monoclinic AgNCO (space group P21/m, #11), V_{C}^{0} defect, 32-atom supercell
functional: rVV10
remark: doubtful: it relaxed to a cell whose proportions differ from the given one's by over 8%
M_tot per cell: 2 Bohr magnetons
maximum atom-resolved spin moment: 0.451 Bohr magnetons

Ga2Al4N3P3 (space group Cm), Fe substituting for Ga (4-fold site), 1 in 4
functional: vdW-DF2
M_tot per cell: 2.999 Bohr magnetons
maximum atom-resolved spin moment: 2.646 Bohr magnetons

triclinic CsSnFBr2 (space group P-1, #2), V_{Br}^{0} defect (site 1 of 2), 30-atom supercell
functional: r2SCAN meta-GGA
M_tot per cell: 1 Bohr magnetons
maximum atom-resolved spin moment: 0.087 Bohr magnetons

MgSn4ZnO6, V_{Sn}^{0} defect (site 1 of 4) in a sheet, 36-atom supercell
functional: r2SCAN+D3(BJ)
M_tot per cell: 2 Bohr magnetons
maximum atom-resolved spin moment: 0.108 Bohr magnetons

monoclinic NaLaNiWO6 (space group P21/m, #11), V_{O}^{0} defect (site 2 of 4), 40-atom supercell
functional: DFT (PBEsol)
M_tot per cell: 6 Bohr magnetons
maximum atom-resolved spin moment: 1.467 Bohr magnetons

Li2MgCoF6 (space group R3), neutral F vacancy (site 1 of 2), 40-atom cell
functional: r2SCAN+rVV10
M_tot per cell: 11 Bohr magnetons
maximum atom-resolved spin moment: 2.684 Bohr magnetons

orthorhombic Co5NiCu2 (space group Pmm2, #25), Ru_{Co} defect (next to 8 Co and 4 Cu), 1/20 substitution
functional: DFT (PBEsol)
remark: doubtful
M_tot per cell: 33.48 Bohr magnetons

tetragonal Rb3MnH5 (space group I4/mcm, #140), V_{Mn}^{0} defect, 36-atom supercell
functional: DD-RSH-CAM
remark: not the ground state
M_tot per cell: 13 Bohr magnetons
maximum atom-resolved spin moment: 4.604 Bohr magnetons

hcp Ni, Au_{Ni} defect, 1/36 substitution
functional: DFT (PBEsol)
remark: doubtful
M_tot per cell: 22.5 Bohr magnetons

delafossite CuAlO2 (space group R-3m, #166), Hg_{Al} defect, 1/7 substitution
functional: DFT (PBEsol)
M_tot per cell: 1 Bohr magnetons
maximum atom-resolved spin moment: 0.104 Bohr magnetons

2H-SnS2 (space group P-3m1, #164), Ag_{Sn} defect, 1/9 substitution
functional: DFT-LDA
M_tot per cell: 0.983 Bohr magnetons
maximum atom-resolved spin moment: 0.161 Bohr magnetons

Mg3HgZn2S6 (space group Cm), Au substituting for Mg (site 2 of 3), 1 in 9
functional: r2SCAN meta-GGA
M_tot per cell: 1 Bohr magnetons
maximum atom-resolved spin moment: 0.279 Bohr magnetons